Computed values

crystal	space group	theory	Drude plasma energy ħΩ_p [eV]	Fermi velocity vF (rms) [×10⁵ m/s]	ρλ [×10⁻¹⁶ Ω m²]	lowest Drude plasma frequency [eV]	max. plasma freq. [eV]	ρλ product along the best axis [×10⁻¹⁶ Ω m²]
orthorhombic LuGe2	Cmcm	DFT (r2SCAN)	5.72	8.15	13.3	3.91	6.92	9.57